First-principles data

formula, symmetry, theory, result
IrTlRbCl6, "P312, no. 149", r²SCAN+rVV10, splitting between the top valence band and the next same-spin band 0.44 eV
Rb2WSe4 (rubidium tetraselenotungstate), "Pnma, no. 62", r²SCAN+rVV10 shifted to the HSE06 gap, refractive index n (λ → ∞) 2.39; high-frequency dielectric constant ε∞ 5.72; real refractive index (589 nm) 2.89; Δn (long-wavelength limit) 0.056; Δn at 589 nm 0.281; threshold energy for direct absorption of 1 per micrometer 2.19 eV